Computed values

Calculations on polar orthorhombic Hf0.5Zr0.5O2 (space group 29) with cation-site Sc at 12.5% and compensating O vacancies on 3.12% of the O sublattice ((111)-oriented film, ε = +2% (biaxial), one Hf14Zr14Sc4O62 special quasirandom structure, monodomain, x1 along the long cell axis, x3 along P referenced to fluorite) with PBEsol (remark: not checked against measurements; the polar phase is strongly distorted) yield an elastic constant C11 of 255 GPa, an elastic constant C22 of 355 GPa, an elastic constant C33 of 356 GPa, an elastic constant C23 of 108 GPa, an elastic constant C13 of 65 GPa and an elastic constant C12 of 95 GPa.
Calculations on amorphous silicon oxycarbide with 9% C and without H, containing one interstitial Ca atom (cell average, taking the minimum-energy configuration from each cell) with HSE06 on r2SCAN geometries (remark: not checked against measurements; the glass is a bond-switching model; a charge between them is left out, as it didn't stay on the guest) yield a transition level above valence band (+2/0) of 3.42 eV.
With ωB97M-V//ωB97X-D3(BJ), we obtain for gaseous TaO (name: tantalum monoxide) (remark: not checked against measurements) a vertical ionization energy of 8.11 eV and an adiabatic ionization energy of 8.08 eV.
With ωB97X-D3(BJ), we obtain for gaseous AlClI⁺ (singlet, cation of: chloroiodoaluminium) a Hirshfeld charge on the Al atom of 0.81 e, a Hirshfeld charge on the Cl atom of -0.01 e and a Hirshfeld charge on the I atom of 0.20 e.
With HSE06 band edges on the r2SCAN+rVV10 line-up, we obtain for a wurtzite AlN(0001) thin film sandwiched between NiSi2(110) electrodes under short-circuit conditions (8 cation layers thick, fluorite-structure NiSi2 strained to match the film, single domain with abrupt interfaces) (remark: this method missed its lab check; an electrode reconstructed) an electron barrier (interface that the polarization points away from) of 1.94 eV, an electron barrier (interface that the polarization points toward) of 2.63 eV, a hole barrier (interface that the polarization points away from) of 3.74 eV and a hole barrier (interface that the polarization points toward) of 3.06 eV.
Calculations on a Zn atom (bonded to 4 O at 1.96 to 2.05 Å) in amorphous indium-zinc oxide (2:1 In:Zn) (quenched, defect-free, sample ID 2) with r²SCAN (remark: such values missed their lab check; a learned potential made the glass) yield a quadrupole coupling C_Q of ⁶⁷Zn of 9.0 MHz and a field-gradient asymmetry η of 0.46.
Calculations on the reaction Ti(N(CH3)2)2(NH2)Cl2* → Ti(N(CH3)2)2(NH)Cl2* + H* on N/Ti-terminated TiN(100) with rev-vdW-DF2 (remark: this method missed its lab check) yield an activation barrier from the adsorbed reactant of 1.15 eV.
With transition-state theory on r2SCAN+rVV10, we obtain for the reaction OH* + aniline → NHPh* + H2O on fully OH-covered 4H-SiC(0001) with one OH on each top Si site (0.98 nm² slab cell, gas phase at 10 Pa) (remark: this method missed its lab check on sticking probabilities; a higher saddle may lie on the way; an unconfirmed saddle; on the hexagonally stacked one of this polytype's two terraces; with estimated vibrations) a log10 of the net rate per site in s⁻¹, ignoring competing reactions (150 °C) of -33.7, a log10 of the net rate per site in s⁻¹, ignoring competing reactions (250 °C) of -27.3, a log10 of the net rate per site in s⁻¹, ignoring competing reactions (350 °C) of -22.9 and a log10 of the net rate per site in s⁻¹, ignoring competing reactions (450 °C) of -19.7.
Calculations on interstitial B in ScAl7N8 [Cm] (an ordered alloy) with HSE06 (remark: a lower state may be missing; this method missed its lab check) yield a highest stable charge of 3 e and a lowest stable charge of -3 e.
With LAK, we obtain for Ni3InN [Pm-3m] (r2SCAN structure) a mean Fermi velocity of 4.14 ×10⁵ m/s.
Calculations on the reaction SiHCl3* → SiHCl2* + Cl* on Sc/Si-terminated ScSi(010) (axes c < a < b) with r2SCAN+rVV10//rev-vdW-DF2 (remark: the same calculation in rev-vdW-DF2 missed its lab check; it probably has a faster way to split; an earlier saddle may be higher; a reactant or product has no intact minimum) yield an energy of the transition state relative to the gas-phase reactant of -3.14 eV.
With harmonic transition-state theory on optB88-vdW//rev-vdW-DF2, we obtain for the reaction Mo(PhEt)* → Mo* + PhEt* on Mo(111) (PhEt: ethylbenzene) (remark: the same calculation in rev-vdW-DF2 missed its lab check on barriers; no saddle, as the path falls straight to the products) a log10 of the forward rate constant in s⁻¹ (200 °C) of 5.4, a log10 of the forward rate constant in s⁻¹ (300 °C) of 6.5, a log10 of the forward rate constant in s⁻¹ (400 °C) of 7.3 and a log10 of the backward rate constant in s⁻¹ (300 °C, per site at unit coverages) of 11.2.
Calculations on Mn substituting for Al at the Σ5 (310)[001] symmetric tilt grain boundary in L12 Al3Sc (one solute atom per 1.06 nm²) with RPBE (remark: not checked against measurements) yield a Rice-Wang change in the work of separation per solute atom (negative if embrittling) (solute at its most stable site on either fracture surface) of 0.74 eV.
Calculations on the gas-phase dissociative ionization e⁻ + dmamp → CH2NMe2⁺ + Me2CO + 2 e⁻ (parent molecule: 1-dimethylamino-2-methyl-2-propoxyl radical) with PBE0-D3(BJ)//ωB97X-D3(BJ) (remark: not checked against measurements) yield a thermochemical threshold energy at 0 K of 5.46 eV.
Calculations on wz-ZnO with a cation-site Mg concentration of 16.7% (-1% biaxially strained (0001) film, disorder represented by a single Zn40Mg8O48 SQS, concerted polarization flip through the flat-layered hexagonal structure) with r2SCAN+rVV10 yield a volume per cation site (at the transition state) of 21.57 Å³, a c/a ratio (at the transition state) of 1.521 and a computed band gap (at the transition state) of 1.9 eV.
Calculations on the ligand transfer F* + Si(CH3)3(NMe2) → NMe2* + SiF(CH3)3, which hands NMe2 to a top Zr atom (originally bonded to 6 F) on β-ZrF4(100) slab (periodic surface cell, 1.54 nm² in area) with r2SCAN+rVV10 yield a zero-point correction to the activation barrier (from the adsorbed state) of -0.03 eV, a zero-point correction to the transition-state energy (relative to the separated reactants) of -0.02 eV, a zero-point correction to the adsorption energy before reaction of 0.01 eV and a zero-point correction to the reaction energy (from the separated reactants to the separated products) of 0.01 eV.
With r2SCAN (VASP), we obtain for As on Sb's site at the intrinsic stacking fault on (111) in AlSb [F-43m] (charge 0) a Bader charge of As (on the site nearest the fault plane) of -2.0 e, a shortest As-Al distance (on the site nearest the fault plane) of 2.522 Å, a displacement of As off its site (on the site nearest the fault plane) of 0.00 Å, a Bader charge of As (far from the fault) of -2.0 e, a shortest As-Al distance (far from the fault) of 2.519 Å and a displacement of As off its site (far from the fault) of 0.00 Å.
Calculations on Mg-Ta co-doped wurtzite AlN with 33.3% Mg and 16.7% Ta on the cation sites (zero stress, one Al24Mg16Ta8N48 special quasirandom structure (SQS)) with r2SCAN+rVV10 yield a static permittivity perpendicular to c (at fixed strain) of 9.18 and a static permittivity along c (at fixed strain) of 13.02.
With r2SCAN+rVV10, we obtain for Hf0.5Zr0.5O2:Ga (6.25 cat%) in the monoclinic P21/c phase with compensating V_O on 1.56% of sites (epitaxially strained to the (001) plane of the polar phase at +2% biaxial strain, in its own lowest-energy orientation, single Hf15Zr15Ga2O63 SQS) an effective coordination number of O of 3.3 and a mean bond length of O of 2.119 Å.
Calculations on CH3CCHCCH2* → CH3CCHCCH* + H* on Co/Si-terminated CoSi(100) with harmonic transition-state theory on RPBE//rev-vdW-DF2 yield a log10 of the forward rate constant in s⁻¹ (200 °C) of 10.7, a log10 of the forward rate constant in s⁻¹ (300 °C) of 11.1, a log10 of the forward rate constant in s⁻¹ (400 °C) of 11.4 and a log10 of the backward rate constant in s⁻¹ (300 °C, per site at unit coverages) of 9.7.
With RPBE ΔSCF on r2SCAN+rVV10 geometries, we obtain for an F atom (bonded to Al of the surface; one of 2 alike) of reacted ClF3 (split into Cl (on Al and Ni) and 3 × F (on Al)) on pristine NiAl(110) (coverage 1.08 × 10¹⁴ cm⁻²) (remark: not checked against measurements; other products may be lower) a core-level F 1s binding-energy shift (relative to F bonded to Cl in gaseous ClF3, the mean over its unlike such atoms, after adding the adsorbate-free surface's work function) of -5.08 eV.
Calculations on wurtzite AlN co-doped with Ca on 4.17% of cation sites and O on 4.17% of anion sites (stress-free, one Al46Ca2N46O2 SQS, most favourable unconstrained ferroelectric reversal path identified in a cell of 48 f.u.) with PBEsol (remark: not checked against measurements) yield a switching barrier of 81.3 meV per formula unit.
Calculations on InAs (F-43m) with Be replacing 3.7% of the In atoms (6.6×10²⁰ cm⁻³) (periodic dopant array, charge state q = 0, cell fixed to the undoped r2SCAN+rVV10 lattice, no SOC) with r²SCAN (remark: the same calculation in HSE06 missed its lab check) yield a computed change in the band gap (undoped host with as many holes in jellium) of 0.012 eV, a rise of the absorption edge (undoped host with as many holes in jellium) of 0.442 eV, an optical effective mass (undoped host with as many holes in jellium) of 0.482 m_e and a unscreened plasma energy (undoped host with as many holes in jellium) of 1.37 eV.
Calculations on the reaction Si2H6(g) + H* → SiH3* + SiH4(g) (exchange with a surface group; the molecule's Si atom gives one of its own H atoms to the leaving group, and takes the surface's) at a surface Si atom at a step's edge on H/Si(001)-(2×1) with unrebonded SB-type steps (slab model with a 4.73 nm² lateral cell) with transition-state theory on r2SCAN+rVV10 (remark: not checked against measurements) yield a log10 of the rate of crossing the barrier in s⁻¹ (from the gas at 1 Torr, per free site, 400 °C) of -8.9, a log10 of the rate of crossing the barrier in s⁻¹ (from the gas at 1 Torr, per free site, 600 °C) of -6.3, a log10 of the rate of crossing the barrier in s⁻¹ (from the gas at 1 Torr, per free site, 800 °C) of -4.6, a log10 of the rate of crossing the barrier in s⁻¹ (from the gas at 1 Torr, per free site, 1000 °C) of -3.4, a log10 of the rate constant of crossing the barrier in s⁻¹ (from the adsorbed state, 400 °C) of -0.8 and a log10 of the rate constant of crossing the barrier in s⁻¹ (from the adsorbed state, 600 °C) of 2.1.
With ωB97M-V//ωB97X-D3(BJ), we obtain for the gas-phase dissociative electron attachment e⁻ + Ga(CH2SiMe3)Cl2 → GaCl2 + CH2SiMe3⁻ (remark: not checked against measurements) a thermochemical threshold energy at 0 K of 2.43 eV.
With CCSD(T)//PBE0-D3(BJ), we obtain for the gas-phase reaction Sn(OiPr)2 → Sn(OiPr) + OiPr (remark: not checked against measurements) a bond dissociation enthalpy at 298 K of 356.2 kJ/mol.
With r²SCAN, we obtain for an O atom (bonded to 1 Ga and 2 Zn; 3.67 Å from the defect) at interstitial H (charge -1; as a hydroxyl; nearest metals Zn at 2.4 Å, Zn at 2.5 Å, Zn at 2.6 Å, In at 3.1 Å and Ga at 3.3 Å) in amorphous InGaZnO4 of low density (5.24 g/cm³) (remark: such values missed their lab check; a learned potential made the glass; metals trap two of the electrons, and in HSE06 such forms are almost never as stable as charge +1; includes a lasting rearrangement of the glass) a quadrupole coupling C_Q of ¹⁷O of -4.31 MHz and a field-gradient asymmetry η of 0.56.
With DD-PBE0, we obtain for oxygen vacancy in amorphous indium–gallium–zinc oxide (In:Ga:Zn atomic ratio 4:2:3) (N = 168 atoms, sample 3, EF − E_CBM = 0, with respect to ½O2) (remark: a learned potential made the glass; not checked against measurements) a formation energy at the most stable site (charge 0) of 2.37 eV.
Calculations on the gas-phase dissociative electron attachment e⁻ + GeCl(NMe2) → Ge(NMe2) + Cl⁻ with r2SCAN-D4//ωB97X-D3(BJ) (remark: not checked against measurements) yield a thermochemical threshold energy at 0 K of 0.64 eV.
Calculations on the removal of one iodine atom from an isolated CFClI2 molecule to leave CFClI with PBE0-D3(BJ)//ωB97X-D3(BJ) (remark: not checked against measurements) yield a bond dissociation energy at 0 K of 1.75 eV.
Calculations on polar orthorhombic ZrO2 (space group 29) with cation-site Dy at 12.5% and compensating O vacancies on 3.12% of the O sublattice (zero stress, one Zr28Dy4O62 special quasirandom structure (SQS)) with HSE06 (remark: not checked against measurements; a more distorted form of the stress-free polar phase is lower) yield a lattice constant a of 5.287 Å, a lattice constant b of 5.103 Å and a lattice constant c of 5.156 Å.
Calculations on the gas-phase dissociative ionization e⁻ + Si(nPr)(OMe)3 → Si(OMe)3 + nPr⁺ (rearranged) + 2 e⁻ with PBE0-D3(BJ)//ωB97X-D3(BJ) (remark: not checked against measurements) yield a thermochemical threshold energy at 0 K of 11.02 eV.